{"formula": "Sc2Zr2Cu", "sg": "I4/mmm", "case": "keeping the Sc2Zr2Ag lattice", "xc": "HSE06", "electronic density of states near the Fermi level (within about 0.2 eV) [states/eV per atom]": 1.213}
{"formula": "V5Mo2", "sg": "I4/mmm", "xc": "LDA", "electronic density of states near the Fermi level (within about 0.2 eV) [states/eV per atom]": 1.216}
{"formula": "ScW5", "sg": "Cmmm", "xc": "revTPSS", "electronic density of states near the Fermi level (within about 0.2 eV) [states/eV per atom]": 0.642}
{"formula": "YPdAl5", "sg": "P4/mmm", "case": "keeping the YNiAl5 lattice", "xc": "vdW-DF-cx", "electronic density of states near the Fermi level (within about 0.2 eV) [states/eV per atom]": 0.295}